Calculated properties

Within HSE06 on r2SCAN geometries, an O atom (bonded to 3 In and 1 Ga at 2.00 to 2.41 Å) in amorphous phase of In-Ga-Zn-O with 10:1:1 cation stoichiometry (defect-free, melt-quenched sample 2) (remark: such values missed their lab check; a learned potential made the glass) is found to have a ¹⁷O C_Q of 2.85 MHz.
Within r2SCAN, an O atom (of a hydroxyl; neighbours Ga at 2.00 Å (which has 5 O), In at 2.22 Å (6 O), In at 2.26 Å (5 O); H at 0.983 Å; 0.98 Å from the defect) at interstitial H (charge -1; as a hydroxyl; nearest metals Ga at 2.3 Å, In at 2.4 Å, Zn at 2.7 Å, In at 2.7 Å and Zn at 2.8 Å) in amorphous phase of In-Ga-Zn-O with 2:1:2 cation stoichiometry (remark: such values missed their lab check; a learned potential made the glass; it may ionize in a larger cell; metals trap two of the electrons, and in HSE06 such forms are almost never as stable as charge +1) is found to have a ¹⁷O C_Q of -5.08 MHz and an asymmetry parameter of the nuclear quadrupole interaction of 0.23.
An O atom (bonded to 2 In and 1 Ga at 1.85 to 2.18 Å) in amorphous In-Ga-Zn oxide (In:Ga:Zn = 3:2:1) (defect-free, quenched sample 2) was studied in LAK on r2SCAN geometries (remark: such values missed their lab check; a learned potential made the glass), where its ¹⁷O C_Q equals 5.11 MHz.
Within r2SCAN, an O atom (neighbours Ga at 1.83 Å (which has 4 O), Zn at 2.07 Å (4 O), Zn at 2.07 Å (3 O), In at 2.14 Å (6 O); 3.06 Å from the defect) at an O vacancy (charge +2; the missing O was bonded to 1 In, 1 Ga and 1 Zn; nearest metals Zn at 2.1 Å, In at 2.5 Å, Ga at 3.0 Å, Ga at 3.1 Å and Ga at 3.5 Å) in amorphous InGaZnO4 (cooled at 270 K/ps) (remark: such values missed their lab check; a learned potential made the glass; the sign means little, as η is near 1) is found to have a ¹⁷O C_Q of 2.52 MHz and an asymmetry parameter of the nuclear quadrupole interaction of 0.95.
An O atom (bonded to 4 In; 2.63 Å from the defect) at interstitial H (charge -1; as a hydroxyl; nearest metals In at 2.6 Å, In at 2.7 Å, In at 2.8 Å, In at 2.9 Å and In at 3.0 Å) in amorphous In₂O₃ was studied in r2SCAN (remark: such values missed their lab check; a learned potential made the glass; metals trap two of the electrons, and in HSE06 such forms are almost never as stable as charge +1; includes a lasting rearrangement of the glass), where its ¹⁷O C_Q equals -2.58 MHz and its asymmetry parameter of the nuclear quadrupole interaction equals 0.53.
An O atom (bonded to 1 Ga and 2 Zn; 3.84 Å from the defect) at an O vacancy (charge +2; the missing O was bonded to 4 Zn; nearest metals Zn at 2.3 Å, Zn at 2.7 Å, Zn at 2.8 Å, Zn at 3.4 Å and Zn at 3.7 Å) in a-GaZnO (Ga:Zn = 1:5) was studied in r2SCAN (remark: such values missed their lab check; a learned potential made the glass), where its ¹⁷O C_Q equals 5.54 MHz and its asymmetry parameter of the nuclear quadrupole interaction equals 0.49.
Within HSE06 on r2SCAN geometries, an O atom (bonded to 1 In and 3 Zn; to 1 Ga and 3 Zn without the defect; 2.61 Å from the defect) at an O vacancy (charge +2; the missing O was bonded to 1 In, 2 Ga and 1 Zn; nearest metals Zn at 2.0 Å, In at 2.1 Å, Ga at 2.2 Å, Ga at 2.3 Å and In at 3.7 Å) in amorphous In-Ga-Zn oxide (In:Ga:Zn = 3:1:2) (remark: such values missed their lab check; a learned potential made the glass; includes a lasting rearrangement of the glass) is found to have a ¹⁷O C_Q of 4.74 MHz.
An O atom (of a hydroxyl; neighbours Zn at 2.09 Å (which has 4 O), In at 2.24 Å (6 O), In at 2.26 Å (6 O); H at 0.976 Å; 0.98 Å from the defect) at interstitial H (charge -1; as a hydroxyl; nearest metals Zn at 2.2 Å, Zn at 2.3 Å, In at 2.5 Å, In at 2.6 Å and In at 2.6 Å) in a-InZnO (In:Zn = 1:3) was studied in r2SCAN (remark: such values missed their lab check; a learned potential made the glass; it may ionize in a larger cell; metals trap two of the electrons, and in HSE06 such forms are almost never as stable as charge +1; includes a lasting rearrangement of the glass), where its ¹⁷O C_Q equals -5.94 MHz and its asymmetry parameter of the nuclear quadrupole interaction equals 0.18.
Within HSE06 on r2SCAN geometries, an O atom (bonded to 1 In and 2 Ga; 2.88 Å from the defect) at an O vacancy holding two H (charge 0; as two H on metals; the missing O was bonded to 1 In and 2 Ga; nearest metals Ga at 2.1 Å, Ga at 2.4 Å, In at 2.5 Å, Ga at 2.9 Å and Ga at 3.3 Å) in amorphous In-Ga-Zn oxide (In:Ga:Zn = 1:4:1) (remark: such values missed their lab check; a learned potential made the glass) is found to have a ¹⁷O C_Q of 4.30 MHz.
Within r2SCAN with semicore states, an O atom (bonded to 2 In, 1 Ga and 1 Zn at 1.97 to 2.21 Å) in amorphous phase of In-Ga-Zn-O with 2:2:1 cation stoichiometry (defect-free, melt-quenched sample 2) (remark: such values missed their lab check; a learned potential made the glass) is found to have a ¹⁷O C_Q of 1.82 MHz.
Within HSE06 on r2SCAN geometries, an O atom (bonded to 1 In and 3 Zn; 3.91 Å from the defect) at interstitial H (charge +1; as a hydroxyl; nearest metals Zn at 2.4 Å, Zn at 2.4 Å, Zn at 2.4 Å, Zn at 2.5 Å and Zn at 2.5 Å) in a-InZnO (In:Zn = 1:5) (remark: such values missed their lab check; a learned potential made the glass) is found to have a ¹⁷O C_Q of 2.47 MHz.
Within r2SCAN, an O atom (bonded to 1 In and 2 Ga; 3.00 Å from the defect) at an O vacancy (charge +2; the missing O was bonded to 3 In and 1 Ga; nearest metals Ga at 1.9 Å, In at 2.3 Å, In at 2.5 Å, In at 2.5 Å and In at 3.4 Å) in amorphous In-Ga oxide (In:Ga = 3:1) (remark: such values missed their lab check; a learned potential made the glass; includes a lasting rearrangement of the glass) is found to have a ¹⁷O C_Q of 6.03 MHz and an asymmetry parameter of the nuclear quadrupole interaction of 0.20.
Within HSE06 on r2SCAN geometries, an O atom (bonded to 1 In and 2 Ga; 3.05 Å from the defect) (the higher in coupling of 2 such) at an O vacancy (charge +2; the missing O was bonded to 1 In and 2 Ga; nearest metals In at 2.1 Å, Ga at 2.2 Å, Ga at 2.3 Å, Ga at 2.7 Å and Ga at 3.2 Å) in a-InGaO (In:Ga = 1:1) (remark: such values missed their lab check; a learned potential made the glass; includes a lasting rearrangement of the glass) is found to have a ¹⁷O C_Q of 6.82 MHz.
Within r2SCAN, an O atom (bonded to 1 In, 1 Ga and 2 Zn at 1.86 to 2.24 Å) in amorphous phase of In-Ga-Zn-O with 1:1:2 cation stoichiometry (defect-free, melt-quenched sample 6) (remark: such values missed their lab check; a learned potential made the glass; the sign means little, as η is near 1) is found to have a ¹⁷O C_Q of 2.43 MHz and an asymmetry parameter of the nuclear quadrupole interaction of 0.96.
An O atom (bonded to 3 In and 1 Zn; 3.36 Å from the defect) at an O vacancy (charge +2; the missing O was bonded to 1 In and 3 Zn; nearest metals Zn at 2.0 Å, In at 2.3 Å, Zn at 2.4 Å, Zn at 2.5 Å and In at 3.6 Å) in amorphous phase of In-Ga-Zn-O with 5:1:6 cation stoichiometry was studied in HSE06 on r2SCAN geometries (remark: such values missed their lab check; a learned potential made the glass; the sign means little, as η is near 1), where its ¹⁷O C_Q equals 2.53 MHz.
Within LAK on r2SCAN geometries, an O atom (bonded to 2 In and 2 Zn; 2.70 Å from the defect) at an O vacancy holding two H (charge 0; as two H on metals; the missing O was bonded to 2 In and 2 Zn; nearest metals Zn at 1.9 Å, In at 2.1 Å, In at 2.2 Å, Zn at 3.0 Å and Zn at 3.3 Å) in a-InZnO (In:Zn = 1:2) (remark: such values missed their lab check; a learned potential made the glass) is found to have a ¹⁷O C_Q of 2.33 MHz.
An O atom (bonded to 2 In and 1 Zn at 2.09 to 2.12 Å) in amorphous phase of In-Ga-Zn-O with 3:1:1 cation stoichiometry (defect-free, melt-quenched sample 1) was studied in r2SCAN (remark: such values missed their lab check; a learned potential made the glass), where its ¹⁷O C_Q equals -2.14 MHz and its asymmetry parameter of the nuclear quadrupole interaction equals 0.74.
An O atom (bonded to 1 In and 3 Zn; 3.92 Å from the defect) at interstitial H (charge +1; as a hydroxyl; nearest metals In at 2.3 Å, Zn at 2.5 Å, In at 2.6 Å, In at 2.6 Å and In at 2.9 Å) in a-InZnO (In:Zn = 1:1) was studied in r2SCAN (remark: such values missed their lab check; a learned potential made the glass), where its ¹⁷O C_Q equals -1.14 MHz and its asymmetry parameter of the nuclear quadrupole interaction equals 0.53.
An O atom (bonded to 2 In and 1 Ga at 1.88 to 2.14 Å) in a-InGaO (In:Ga = 2:1) (defect-free, melt-quenched sample 1) was studied in r2SCAN (remark: such values missed their lab check; a learned potential made the glass), where its ¹⁷O C_Q equals 5.52 MHz and its asymmetry parameter of the nuclear quadrupole interaction equals 0.63.
Within LAK on r2SCAN geometries, an O atom (bonded to 1 In and 3 Zn; 3.58 Å from the defect) at an O vacancy (charge +2; the missing O was bonded to 1 In and 3 Zn; nearest metals In at 1.6 Å, Zn at 2.5 Å, Zn at 2.5 Å, Zn at 2.7 Å and Ga at 3.0 Å) in amorphous In-Ga-Zn oxide (In:Ga:Zn = 1:1:4) (remark: such values missed their lab check; a learned potential made the glass) is found to have a ¹⁷O C_Q of -2.71 MHz.
An O atom (bonded to 1 In and 2 Zn at 1.95 to 2.06 Å) in amorphous phase of In-Ga-Zn-O with 1:3:6 cation stoichiometry (defect-free, melt-quenched sample 3) was studied in r2SCAN (remark: such values missed their lab check; a learned potential made the glass), where its ¹⁷O C_Q equals 3.38 MHz and its asymmetry parameter of the nuclear quadrupole interaction equals 0.74.
An O atom (bonded to 2 In and 1 Ga; to 3 In and 1 Ga without the defect; 3.63 Å from the defect) at an O vacancy holding one H (charge +1; as H on metal; the missing O was bonded to 2 In and 1 Ga; nearest metals Ga at 1.9 Å, In at 2.2 Å, In at 2.4 Å, Ga at 3.0 Å and Ga at 3.4 Å) in amorphous In-Ga oxide (In:Ga = 1:2) was studied in r2SCAN (remark: such values missed their lab check; a learned potential made the glass), where its ¹⁷O C_Q equals 5.18 MHz and its asymmetry parameter of the nuclear quadrupole interaction equals 0.40.
Within r2SCAN, an O atom (bonded to 3 Zn at 1.93 Å) in amorphous In-Ga-Zn oxide (In:Ga:Zn = 2:1:3) (defect-free, quenched sample 2) (remark: such values missed their lab check; a learned potential made the glass) is found to have a ¹⁷O C_Q of -1.90 MHz and an asymmetry parameter of the nuclear quadrupole interaction of 0.61.
An O atom (neighbours In at 2.05 Å (which has 4 O), In at 2.07 Å (5 O), In at 2.11 Å (5 O); 2.75 Å from the defect) at an O vacancy (charge 0; the missing O was bonded to 3 In; nearest metals In at 1.9 Å, In at 2.5 Å, In at 2.5 Å, In at 3.1 Å and In at 3.3 Å) in a-InZnO (In:Zn = 5:1) was studied in HSE06 on r2SCAN geometries (remark: such values missed their lab check; a learned potential made the glass; it may ionize in a larger cell), where its ¹⁷O C_Q equals 5.16 MHz and its asymmetry parameter of the nuclear quadrupole interaction equals 0.17.
Within HSE06 on r2SCAN geometries, an O atom (bonded to 1 Ga and 3 Zn; 3.01 Å from the defect) at an O vacancy holding one H (charge +1; as H on metal; the missing O was bonded to 1 Ga and 2 Zn; nearest metals Ga at 1.9 Å, Zn at 2.0 Å, Zn at 2.3 Å, In at 3.0 Å and Ga at 3.4 Å) in amorphous phase of In-Ga-Zn-O with 5:1:3 cation stoichiometry (remark: such values missed their lab check; a learned potential made the glass) is found to have a ¹⁷O C_Q of -1.51 MHz.
Within HSE06 on r2SCAN geometries, an O atom (bonded to 3 In; 3.00 Å from the defect) at an O vacancy (charge +2; the missing O was bonded to 2 In, 1 Ga and 1 Zn; nearest metals In at 2.1 Å, Zn at 2.4 Å, Ga at 2.4 Å, In at 2.7 Å and In at 3.5 Å) in amorphous phase of In-Ga-Zn-O with 2:1:1 cation stoichiometry (remark: such values missed their lab check; a learned potential made the glass; the structure isn't a minimum in HSE06) is found to have a ¹⁷O C_Q of 5.02 MHz.
Within r2SCAN, an O atom (bonded to 3 Ga at 1.88 to 1.94 Å) in amorphous Ga2O3 (defect-free, quenched sample 2) (remark: such values missed their lab check; a learned potential made the glass) is found to have a ¹⁷O C_Q of 5.46 MHz and an asymmetry parameter of the nuclear quadrupole interaction of 0.52.